DFT results

We ran RPBE//r2SCAN+rVV10 on the etch reaction CuCl2(s) + CH3OH(g) → CuCl(OCH3)(g) + HCl(g) of bulk CuCl<sub>2</sub> crystal [C2/m] (remark: only r2SCAN+rVV10 has a lab check's verdict) and found that its ΔE<sub>overall</sub> per atom removed is 1.07 eV. When the etch reaction Mo(s) + Hacac(g) → Mo(acac)(g) + 0.5 H2(g) of Mo(s) [Im-3m] is calculated with RPBE//r2SCAN+rVV10 (remark: only r2SCAN+rVV10 has a lab check's verdict; another spin state is close in energy), the ΔE<sub>overall</sub> per atom removed is 4.39 eV.